Simulation summary

compound & space group & functional & ρ [g cm⁻³] & energy relative to competing phases [meV/atom] & E_coh per atom [eV atom⁻¹] \\
\hline
YKS2 & #166 & DFT (r2SCAN) & 3.08 & -210 & 4.91 \\